Calculated properties

HSE06 hybrid DFT predicts that the Ge-La pair (Ge$_{\mathrm{Al}}$–La$_{\mathrm{Al}}$) in α-aluminum oxide [R-3c] (charge 0, spin 1/2, about C1 symmetry, nucleus: O with 3 Al at 1.84 to 1.98 Å, 1 Ge at 2.15 Å and 1 La at 2.82 Å, 2.15 Å from the atom with the most spin) (remark: this charge is never the stable one) has a p-projected spin magnetization within the atom's PAW sphere of 0.105 electrons.